With HSEsol, we obtain for MgZnBe2Te4 (space group I-4, #82) a computed lowest direct bandgap of 2.71 eV, a density of 4.96 g/cm^3 and a signed distance to the hull of all other phases (positive above) of 31 meV per atom.